a free-standing (111) film of 6 cation layers cut from monoclinic (P21/c) ZrO2, bare, doped with 1 Ti for Zr per 49 Å² cell, dopants in the second cation layer by PBEsol on r2SCAN+rVV10 geometries (remark: not checked against measurements) => solution energy (taking up rutile TiO2 and giving off monoclinic ZrO2) 0.159 eV per Ti, change on doping in the vacuum-level step (face near the dopants minus far face) 0.12 eV